transition-state theory on RPBE//r2SCAN+rVV10 predicts that the reaction O-H* + O-ZrCl3* → (O)2ZrCl2* + HCl (later ligand exchange; following O-H* + ZrCl4 → O-ZrCl3* + HCl; the grafted Zr is bonded to one O and one OH of the surface) on α-cristobalite SiO2(101) with 4.9 single silanols per nm² (1.63 nm² cell) (remark: r2SCAN+rVV10 missed its lab check on barriers) has a common logarithm of the reaction rate constant over the barrier (s⁻¹) at T = 100 °C of 6.5, a common logarithm of the reaction rate constant over the barrier (s⁻¹) at T = 200 °C of 7.9, a common logarithm of the reaction rate constant over the barrier (s⁻¹) at T = 300 °C of 8.8 and a common logarithm of the reaction rate constant over the barrier (s⁻¹) at T = 400 °C of 9.4.
transition-state theory on r2SCAN+rVV10 gives the reaction Si-H* + Y(MeCp)3 → Si-Y(MeCp)2* + MeCpH (ligand exchange on a hydrogen-ended surface) on Si(100)-(2×1), with one H on each dimer atom (1.18 nm² cell) (remark: not checked against measurements; the products lie above the transition state) a log10 of the rate constant (s⁻¹) for reaction from the adsorbed state at 100 °C of -2.1, a log10 of the rate constant (s⁻¹) for reaction from the adsorbed state at 200 °C of 0.8, a log10 of the rate constant (s⁻¹) for reaction from the adsorbed state at 300 °C of 2.8 and a log10 of the rate constant (s⁻¹) for reaction from the adsorbed state at 400 °C of 4.1.
transition-state theory on HSE06-D3(BJ)//r2SCAN+rVV10 gives the etch step (*GeH)(*Si)2SiH + HF(g) → (*Si)2SiHF + *GeH2 (HF breaking the Si-Ge dimer bond) on Si0.5Ge0.5(100)-(2×1), with one H on each dimer atom (at the Si that starts bonded to H at 1.49, Si at 2.35, Si at 2.36 and Ge at 2.46 Å, whose 2.46 Å bond breaks, 1.22 nm² cell) (remark: r2SCAN+rVV10 missed its lab check on barriers; one random arrangement of the alloy) a log10 of the rate constant in s⁻¹ for reaction from the adsorbed state at 25 °C of -12.6 and a log10 of the rate constant in s⁻¹ for reaction from the adsorbed state at 250 °C of -1.9.
transition-state theory on RPBE//r2SCAN+rVV10 gives the reaction O-H* + O-Ti(OtBu)3* → (O)2Ti(OtBu)2* + tBuOH (later ligand exchange; following O-H* + Ti(OtBu)4 → O-Ti(OtBu)3* + tBuOH; the grafted Ti is bonded to one O and one OH of the surface) on hydroxylated anatase TiO2(001), OH_t density = 4.7 nm⁻² (t = terminal) (lateral cell area of 1.28 nm²) (remark: r2SCAN+rVV10 missed its lab check on barriers) a common logarithm of the reaction rate constant over the barrier (s⁻¹) at T = 100 °C of 10.5, a common logarithm of the reaction rate constant over the barrier (s⁻¹) at T = 200 °C of 11.0, a common logarithm of the reaction rate constant over the barrier (s⁻¹) at T = 300 °C of 11.3 and a common logarithm of the reaction rate constant over the barrier (s⁻¹) at T = 400 °C of 11.6.
transition-state theory on RPBE//r2SCAN+rVV10 gives the reaction O-H* + O-Sn(OH)3* → (O)2Sn(OH)2* + H2O (condensation; following O-H* + SnCl4 → O-SnCl3* + HCl and then O-SnCl3* + H2O → O-SnCl2(OH)* + HCl and then O-SnCl2(OH)* + H2O → O-SnCl(OH)2* + HCl and then O-SnCl(OH)2* + H2O → O-Sn(OH)3* + HCl; the grafted Sn is bonded to one O and two OH of the surface) on hydroxylated α-Al2O3(0001) with 15.3 bridging OH per nm² (lateral cell size 1.37 nm²) (remark: not checked against measurements; a higher saddle may lie on the way; the products lie above the transition state) a decadic logarithm of the unimolecular rate constant in s⁻¹ for barrier crossing at 100 °C of 5.4, a decadic logarithm of the unimolecular rate constant in s⁻¹ for barrier crossing at 200 °C of 6.8, a decadic logarithm of the unimolecular rate constant in s⁻¹ for barrier crossing at 300 °C of 7.8 and a decadic logarithm of the unimolecular rate constant in s⁻¹ for barrier crossing at 400 °C of 8.4.
transition-state theory on r2SCAN+rVV10 predicts that the reaction CH3(g) + H* → CH4(g) (abstraction by a radical) at a surface N adatom on H-covered InN(0001)-2×2 with N adatoms (1.30 nm² cell) (remark: this method missed its lab check on barriers; a higher saddle may lie on the way; an electron probably moves on adsorption; the barrier may be largely the molecule's release from another site; the surface has already gained unpaired spins) has a log10 of the rate constant in s⁻¹ from the adsorbed state at 400 °C of 5.7, a log10 of the rate constant in s⁻¹ from the adsorbed state at 550 °C of 7.1 and a log10 of the rate constant in s⁻¹ from the adsorbed state at 700 °C of 8.1.
transition-state theory on HSE06-D3(BJ)//r2SCAN+rVV10 gives the reaction O-H* + O-HfCl3* → (O)2HfCl2* + HCl (later ligand exchange; following O-H* + HfCl4 → O-HfCl3* + HCl; the grafted Hf is bonded to two O and one OH of the surface) on amorphous Ta2O5 with 4.7 OH/nm² (lateral cell area of 1.27 nm²) (remark: r2SCAN+rVV10 missed its lab check on barriers; may be largely strain; one patch of a glass that a learned potential made; the products lie above the transition state) a common logarithm of the reaction rate constant over the barrier (s⁻¹) at T = 100 °C of 0.9, a common logarithm of the reaction rate constant over the barrier (s⁻¹) at T = 200 °C of 3.5, a common logarithm of the reaction rate constant over the barrier (s⁻¹) at T = 300 °C of 5.1 and a common logarithm of the reaction rate constant over the barrier (s⁻¹) at T = 400 °C of 6.3.
transition-state theory on rev-vdW-DF2//r2SCAN+rVV10 gives the reaction O-H* + Zr(OMe)4 → O-Zr(OMe)3* + MeOH (first ligand exchange) on hydroxylated m-ZrO2(-111) with 4.5 bridging OH per nm² (lateral cell size 1.33 nm²) (remark: r2SCAN+rVV10 missed its lab check on barriers; the products lie above the transition state) a log10 of the rate constant (s⁻¹) for reaction from the adsorbed state at 100 °C of 4.6, a log10 of the rate constant (s⁻¹) for reaction from the adsorbed state at 200 °C of 6.1, a log10 of the rate constant (s⁻¹) for reaction from the adsorbed state at 300 °C of 7.1 and a log10 of the rate constant (s⁻¹) for reaction from the adsorbed state at 400 °C of 7.8.
transition-state theory on rev-vdW-DF2//r2SCAN+rVV10 predicts that the etch step (*Ge)(*GeH)Ge(OH)2 + H2O(g) + NH3(g) → (*Ge)Ge(OH)3 + *GeH2 + NH3(g) (H2O breaking the Ge-Ge chain bond, with NH3 as the proton's relay; once the site has reacted with 1 H2O) on Ge(110), with one H on each top Ge atom (1.36 nm² cell) (remark: r2SCAN+rVV10 missed its lab check on barriers) has a log10 of the rate constant in s⁻¹ for reaction from the adsorbed state at 25 °C of -12.2, a log10 of the rate constant in s⁻¹ for reaction from the adsorbed state at 250 °C of -1.8 and a log10 of the rate constant in s⁻¹ for reaction from the adsorbed state at 600 °C of 3.8.
transition-state theory on HSE06-D3(BJ)//r2SCAN+rVV10 with a CCSD(T) cluster correction predicts that the etch step (*N)2(*NH)SiH + HF(g) + NH3(g) → (*N)(*NH)SiHF + *NH + NH3(g) (HF breaking the Si-N back bond (to *N), with NH3 as the proton's relay) on β-Si3N4(0001) with 6.0 × 10¹⁴ Si-H and 6.0 × 10¹⁴ NH cm⁻² (1.50 nm² slab model) (remark: r2SCAN+rVV10 missed its lab check on barriers) has a log10 of the rate constant in s⁻¹ for reaction from the adsorbed state at 25 °C of -9.1, a log10 of the rate constant in s⁻¹ for reaction from the adsorbed state at 250 °C of -0.6 and a log10 of the rate constant in s⁻¹ for reaction from the adsorbed state at 600 °C of 3.9.